First-principles data

[BEEF-vdW] La2AsSe [Pmmn]: average volume per atom = 29.5 A^3/atom
[r2SCAN] ordered Hg0.4Zn0.6Te [R3m, No. 160]: average volume per atom = 31.3 A^3/atom